{"compound": "amorphous In-Ga oxide (In:Ga = 3:1)", "system": "In atom (bonded to 5 O; to 6 O without the defect; 2.51 Å from the defect) at an O vacancy holding two H (charge +2; as one H on metal and a hydroxyl; the missing O was bonded to 4 In; nearest metals In at 2.2 Å, In at 2.2 Å, In at 2.2 Å, In at 2.7 Å and In at 3.8 Å)", "method": "LAK on r²SCAN geometries", "remark": "such values missed their lab check, which had only other elements; a learned potential made the glass", "¹¹⁵In NQCC (C_Q) [MHz]": 299}
{"compound": "non-crystalline In–Ga–Zn oxide with [In]:[Ga]:[Zn] = 1:4:1", "system": "In atom (bonded to 5 O; to 6 O without the defect; 2.77 Å from the defect) at an O vacancy (charge +2; the missing O was bonded to 1 In, 1 Ga and 1 Zn; nearest metals Ga at 2.0 Å, Zn at 2.3 Å, In at 2.8 Å, Ga at 3.1 Å and Zn at 3.1 Å)", "method": "LAK on r²SCAN geometries", "remark": "such values missed their lab check, which had only other elements; a learned potential made the glass; includes a lasting rearrangement of the glass", "¹¹⁵In NQCC (C_Q) [MHz]": 143}
{"compound": "amorphous ternary oxide containing indium and zinc in a mole ratio of 2 to 1", "system": "In atom (bonded to 6 O at 2.11 to 2.32 Å), pristine, quenched model 4", "method": "r2SCAN meta-GGA", "remark": "such values missed their lab check, which had only other elements; a learned potential made the glass", "¹¹⁵In NQCC (C_Q) [MHz]": -187, "EFG asymmetry parameter η": 0.48}
{"compound": "amorphous ternary oxide containing indium and gallium in a mole ratio of 2 to 1", "system": "In atom (bonded to 5 O; to 6 O without the defect; 2.38 Å from the defect) at an O vacancy holding one H (charge -1; as H on metal; the missing O was bonded to 2 In and 1 Ga; nearest metals Ga at 1.8 Å, In at 2.0 Å, In at 2.4 Å, In at 3.4 Å and In at 3.5 Å)", "method": "HSE06 on r²SCAN geometries", "remark": "such values missed their lab check, which had only other elements; a learned potential made the glass; it may ionize in a larger cell; metals trap two of the electrons, and in HSE06 such forms are almost never as stable as charge +1; includes a lasting rearrangement of the glass", "¹¹⁵In NQCC (C_Q) [MHz]": 360}
{"compound": "amorphous ternary oxide containing indium and zinc in a mole ratio of 5 to 1", "system": "In atom (bonded to 6 O; 3.53 Å from the defect) at interstitial H (charge -1; as a hydroxyl; nearest metals In at 2.6 Å, In at 3.0 Å, In at 3.0 Å, In at 3.3 Å and In at 3.3 Å)", "method": "HSE06 on r²SCAN geometries", "remark": "such values missed their lab check, which had only other elements; a learned potential made the glass; the structure isn't a minimum in HSE06; it may ionize in a larger cell; metals trap two of the electrons, and in HSE06 such forms are almost never as stable as charge +1; includes a lasting rearrangement of the glass", "¹¹⁵In NQCC (C_Q) [MHz]": -183}
{"compound": "non-crystalline In–Ga–Zn oxide with [In]:[Ga]:[Zn] = 3:1:1", "system": "In atom (bonded to 5 O at 2.09 to 2.20 Å), pristine, quenched model 6", "method": "r2SCAN meta-GGA", "remark": "such values missed their lab check, which had only other elements; a learned potential made the glass", "¹¹⁵In NQCC (C_Q) [MHz]": 301, "EFG asymmetry parameter η": 0.50}
{"compound": "amorphous In-Ga-Zn oxide (In:Ga:Zn = 2:3:1)", "system": "In atom (with a share of the trapped electrons; neighbours O at 2.10, 2.10 and 2.10 Å; nearest metal In at 2.83 Å; 2.84 Å from the defect) at interstitial H (charge -1; as a hydroxyl; nearest metals In at 2.6 Å, Ga at 2.6 Å, In at 2.7 Å, Ga at 2.8 Å and In at 2.8 Å)", "method": "HSE06 on r²SCAN geometries", "remark": "such values missed their lab check, which had only other elements; a learned potential made the glass; metals trap two of the electrons, and in HSE06 such forms are almost never as stable as charge +1; includes a lasting rearrangement of the glass", "¹¹⁵In NQCC (C_Q) [MHz]": -183, "EFG asymmetry parameter η": 0.83}
{"compound": "non-crystalline In–Ga–Zn oxide with [In]:[Ga]:[Zn] = 10:1:1", "system": "In atom (bonded to 6 O at 2.07 to 2.56 Å), pristine, quenched model 5", "method": "r2SCAN meta-GGA", "remark": "such values missed their lab check, which had only other elements; a learned potential made the glass", "¹¹⁵In NQCC (C_Q) [MHz]": -198, "EFG asymmetry parameter η": 0.43}
{"compound": "amorphous ternary oxide containing indium and gallium in a mole ratio of 1 to 2", "system": "In atom (bonded to 5 O; 2.54 Å from the defect) at an O vacancy holding two H (charge +2; as one H on metal and a hydroxyl; the missing O was bonded to 2 Ga; nearest metals Ga at 1.8 Å, Ga at 2.0 Å, Ga at 2.7 Å, In at 3.3 Å and In at 3.5 Å)", "method": "HSE06 on r²SCAN geometries", "remark": "such values missed their lab check, which had only other elements; a learned potential made the glass", "¹¹⁵In NQCC (C_Q) [MHz]": 317}
{"compound": "amorphous In2O3", "system": "In atom (bonded to 5 O and 1 H; to 6 O without the defect; 2.20 Å from the defect) at interstitial H (charge -1; as H on metal; nearest metals In at 2.1 Å, In at 2.2 Å, In at 2.4 Å, In at 2.5 Å and In at 3.2 Å)", "method": "r2SCAN meta-GGA", "remark": "such values missed their lab check, which had only other elements; a learned potential made the glass; usually not the lowest form at this charge; includes a lasting rearrangement of the glass", "¹¹⁵In NQCC (C_Q) [MHz]": -195, "EFG asymmetry parameter η": 0.10}
{"compound": "amorphous In-Ga oxide (In:Ga = 1:1)", "system": "In atom (bonded to 6 O at 2.13 to 2.29 Å), defect-free, quenched sample 8", "method": "HSE06 on r²SCAN geometries", "remark": "such values missed their lab check, which had only other elements; a learned potential made the glass", "¹¹⁵In NQCC (C_Q) [MHz]": 155}
{"compound": "amorphous ternary oxide containing indium and zinc in a mole ratio of 1 to 2", "system": "In atom (bonded to 5 O; 3.70 Å from the defect) at interstitial H (charge +1; as a hydroxyl; nearest metals Zn at 2.4 Å, Zn at 2.4 Å, Zn at 2.5 Å, Zn at 2.6 Å and In at 2.8 Å)", "method": "r2SCAN meta-GGA", "remark": "such values missed their lab check, which had only other elements; a learned potential made the glass", "¹¹⁵In NQCC (C_Q) [MHz]": -201, "EFG asymmetry parameter η": 0.82}
{"compound": "amorphous In-Ga-Zn oxide (In:Ga:Zn = 3:2:1)", "system": "In atom (bonded to 6 O at 2.12 to 2.23 Å), defect-free, quenched sample 5", "method": "HSE06 on r²SCAN geometries", "remark": "such values missed their lab check, which had only other elements; a learned potential made the glass", "¹¹⁵In NQCC (C_Q) [MHz]": 135}
{"compound": "amorphous In-Zn oxide (In:Zn = 1:1)", "system": "In atom (bonded to 6 O; 3.62 Å from the defect) at an O vacancy (charge +2; the missing O was bonded to 2 In and 2 Zn; nearest metals Zn at 2.1 Å, In at 2.3 Å, Zn at 2.5 Å, In at 3.0 Å and In at 3.6 Å)", "method": "r2SCAN meta-GGA", "remark": "such values missed their lab check, which had only other elements; a learned potential made the glass; includes a lasting rearrangement of the glass", "¹¹⁵In NQCC (C_Q) [MHz]": 219, "EFG asymmetry parameter η": 0.69}
{"compound": "amorphous In-Ga-Zn oxide (In:Ga:Zn = 5:1:6)", "system": "In atom (bonded to 5 O; 3.46 Å from the defect) at interstitial H (charge -1; as H on metal; nearest metals Zn at 1.6 Å, In at 2.0 Å, Zn at 2.4 Å, Zn at 2.6 Å and Zn at 3.2 Å)", "method": "HSE06 on r²SCAN geometries", "remark": "such values missed their lab check, which had only other elements; a learned potential made the glass; usually not the lowest form at this charge; includes a lasting rearrangement of the glass; the sign means little, as η is near 1", "¹¹⁵In NQCC (C_Q) [MHz]": -158}
{"compound": "non-crystalline In–Ga–Zn oxide with [In]:[Ga]:[Zn] = 4:1:1", "system": "In atom (bonded to 4 O at 2.03 to 2.13 Å), pristine, quenched model 7", "method": "HSE06 on r²SCAN geometries", "remark": "such values missed their lab check, which had only other elements; a learned potential made the glass", "¹¹⁵In NQCC (C_Q) [MHz]": -254}
{"compound": "non-crystalline In–Ga–Zn oxide with [In]:[Ga]:[Zn] = 1:2:1", "system": "In atom (bonded to 6 O at 2.11 to 2.38 Å) (the lower in coupling of 2 such), pristine, quenched model 7", "method": "r2SCAN meta-GGA", "remark": "such values missed their lab check, which had only other elements; a learned potential made the glass", "¹¹⁵In NQCC (C_Q) [MHz]": 140, "EFG asymmetry parameter η": 0.87}
{"compound": "amorphous In-Ga-Zn oxide (In:Ga:Zn = 1:1:2)", "system": "In atom (bonded to 4 O at 2.03 to 2.21 Å), defect-free, quenched sample 8", "method": "HSE06 on r²SCAN geometries", "remark": "such values missed their lab check, which had only other elements; a learned potential made the glass", "¹¹⁵In NQCC (C_Q) [MHz]": -397}